Mg9ZnCd2O12 in C2/m
functional: LAK
remark: doubtful: it includes the strain energy of another functional's geometry
energy of mixing from Mg3ZnO4 and Mg3CdO4 in the R-3m structure: 13.52 meV/atom